Computed values

CoFeO5As (C2/c, monoclinic) | PBE+U | net moment: 0.00 μB per atom
NiVO5P (C2/c, monoclinic) | a test of r²SCAN's magnetic order (no splitting calculated) | mean altermagnetic splitting in HSE06: 0.000 eV
CuSiAsSe (Pmn2_1, orthorhombic) | r2SCAN | energy of formation: -0.25 eV per atom
AgNiZr4 (I422, tetragonal) | r2SCAN | energy of formation: -0.10 eV per atom
strontium arsenate (Sr3(AsO4)2) (R-3m, rhombohedral) | PBE | energy of formation: -1.87 eV per atom
MnAs2 (P2_1/c, monoclinic) | r2SCAN | largest atomic moment: 3.43 μB | magnetisation: 0.63 T | size of the spin polarisation at Fermi level: 50 % | lead of parallel spins over the best other order: 7 meV per magnetic atom
Al2Au4HfSc2 (Amm2, orthorhombic), no spin | r2SCAN | bulk modulus: 131 GPa
TaMnFe2 (Fm-3m) | r2SCAN | net moment: 1.38 μB per atom
GaRh3Er2 (R-3m, rhombohedral) | r2SCAN (remark: 4f moments left out) | net moment: 0.00 μB per atom
AlNiCoZr (F-43m, cubic) | PBE | volume: 14.2 Å³ per atom
NiNa3O3 (Cmc2_1, orthorhombic), transition: Néel | r²SCAN fit to orders | Curie-Weiss temperature by the fit to orders: -442 K | magnon bandwidth by the fit to orders: 85 meV | magnon speed by the fit to orders: 36.6 km/s
potassium hexachloromanganate(IV) (K2MnCl6) (Fm-3m, cubic) | PBE | largest atomic moment: 2.75 μB | magnetisation: 0.00 T | lead of parallel spins over the best other order: -4 meV per magnetic atom
Li2AlF5 (P-1) | r2SCAN | net moment: 0.00 μB per atom
Au2ScLu2 (P-3m1, trigonal) | r2SCAN | volume: 23.8 Å³ per atom
ULi4O5 (I4/m, tetragonal), no spin | r2SCAN | energy of formation: -2.71 eV per atom [measured: ULi4O5 (I4/m): formation enthalpy -2639.4 kJ/mol (298.15 K, solution calorimetry)]
ReFeO5 (C2/c, monoclinic) | r²SCAN+U | volume: 15.8 Å³ per atom